Simulation summary

pristine Cu(111), C atom (bonded to 3 H and O; one of 4 alike) of intact adsorbed Hf(OMe)4, θ = 1.14 nm⁻² / RPBE ΔSCF on r²SCAN+rVV10 geometries (remark: not checked against measurements) / core-level C 1s binding-energy shift (relative to C bonded to 3 H and O in gaseous Hf(OMe)4, after adding the adsorbate-free surface's work function): -0.97 eV
clean Si(100)-p(2×2) surface with asymmetric dimers, C atom (in C2H6Ga; bonded to 3 H and Ga; one of 2 alike) of reacted GaMe3 (split into C2H6Ga (on Si) and CH3 (on Si)), θ = 0.85 nm⁻² / r²SCAN ΔSCF on r²SCAN+rVV10 geometries (remark: not checked against measurements; other products may be lower) / shift in carbon 1s binding energy from that of carbon bonded to 3 H and Ga in trimethylgallium vapour: -0.71 eV / initial-state part of the C 1s shift (relative to C bonded to 3 H and Ga in gaseous GaMe3): 0.97 eV / final-state (screening) part of the C 1s shift (relative to C bonded to 3 H and Ga in gaseous GaMe3): -1.68 eV